{"compound": "PtNi7", "space_group": "Cmmm", "method": "PBEsol", "heat of formation [eV per atom]": 0.0}